Calculated properties

| formula | system | theory | remark | median excess energy of the other sites over the most stable one [eV] |
|---|---|---|---|---|
| excess boron atom in a-Ti₃₅Si₂₂N₄₃ | mean of the per-cell values | r²SCAN on a learned potential's geometries | a learned potential made the glass; too high, as those sites weren't relaxed in DFT | 2.20 |
| excess nitrogen atom in a-Ti₃₅Si₂₂N₄₃ | mean of the per-cell values | r²SCAN on a learned potential's geometries | a learned potential made the glass; too high, as those sites weren't relaxed in DFT | 3.33 |